Calculated properties

When the Ir<sub>2</sub>PdSi<sub>2</sub>(100) surface (space group P4/mbm) (slab thickness = 17.5 Å) is calculated with SevenNet-0 (machine-learned potential), the surface energy per unit area is 1.1 J m⁻².

When TiTaNiAl<sub>5</sub> (space group P4/mmm) is calculated with PBEsol, the D(E) averaged from about 0.4 eV below to about 0.4 eV above E<sub>F</sub> is 0.747 states/eV per atom, the degree of spin polarisation around E<sub>F</sub> is 2.60 % and the maximum local spin moment is 0.396 μB.

When CoPt3 (space group P4/mmm) is calculated with PBEsol, the lowest optical-branch frequency at the BZ center (negative for an imaginary mode) is 85.57 cm^-1.

When the point defect P<sub>O</sub> (site 5 of 8) in MgCdZn<sub>6</sub>O<sub>8</sub> (space group Pm) (substitution level 1/16) is calculated with HSE06, the calculated largest energy gap near the Fermi level is 0.940 eV and the calculated energy gap between occupied and unoccupied states is 0.000 eV.

We ran r2SCAN+D3(BJ)-ATM on the BaSrCdAs<sub>2</sub>(100) surface (space group Cmc2<sub>1</sub>) (slab thickness = 4.5 Å) and found that its ionization potential (IP) is 2.5 eV.

We ran WC on a neutral In vacancy in In2GaP2As (space group I-4m2) (30-atom cell, from the pure elements) (remark: doubtful: it includes the strain energy of another functional's geometry) and found that its defect formation enthalpy ΔH<sub>f</sub> is 3.3 eV.

When the point defect Ba<sub>Y</sub> in A-type Y<sub>2</sub>O<sub>3</sub> (substitution level 1/18) is calculated with r2SCAN, the net spin magnetisation per cell is 0.926 μB and the maximum local spin moment is 0.136 μB.

We ran r2SCAN on the SrPSe<sub>3</sub>(100) surface (space group P2<sub>1</sub>/c) (slab thickness = 11.5 Å) and found that its calculated band gap is 2.4 eV.

We ran LDA on C substituting for O in alpha-cristobalite SiO2 (space group P41212) (3.12% C) and found that its net spin magnetisation per cell is 2 μB and its maximum local spin moment is 1.657 μB.

When the point defect Te<sub>Si</sub> (site 2 of 2) in alpha-Si<sub>3</sub>N<sub>4</sub> (substitution level 1/12) is calculated with r2SCAN, the substitution energy E<sub>sub</sub> is 8.5 eV.

We ran rVV10 on the neutral point defect Vac<sub>Ta</sub> in TaNb<sub>2</sub>WS<sub>8</sub> (space group P-6m2) (supercell size: 48 atoms) and found that its D(E) averaged from about 0.4 eV below to about 0.4 eV above E<sub>F</sub> is 0.526 states/eV per atom.

When Ta<sub>2</sub>Nb<sub>3</sub>VGe<sub>4</sub> (space group Amm2) is calculated with PET-OMAD-S (machine-learned potential), the volume is 16 Å^3/atom.